At the r²SCAN ΔSCF on r²SCAN+rVV10 geometries level, an O atom (in CHNO; bonded to C; accepting 2 H bonds from O) of reacted HNCO (turned into CH2NO2 (with OH from the slab, on Si)) on α-cristobalite SiO2 (101) with silanol number α_OH = 4.9 nm⁻² (single silanols) (coverage 0.61 × 10¹⁴ cm⁻²) (remark: its lab check passed, but had no case like this; other products may be lower) shows a core-level O 1s binding energy (from the vacuum level of the adsorbate-free surface, calibrated to one measured line) of 537.86 eV, a core-level O 1s binding-energy shift (relative to the substrate's own line) of -0.12 eV, an initial-state part of the O 1s shift (relative to the substrate's own line) of -0.12 eV and a final-state (screening) part of the O 1s shift (relative to the substrate's own line) of 0.00 eV.